First-principles data

vdW-DF3-opt2 predicts that Sr2Ca2Ru4SiGe3 [I4mm] has a computed E_g of 0.00 eV.
HSE06 hybrid DFT gives Sc4In2C [I4/mmm] (constrained to the Sc4In2O lattice) a computed E_g of 0.00 eV.